intermetallic La$_4$PaRu$_2$ [C2/c] | r2SCAN | magnetization M 0.00 Bohr magnetons per atom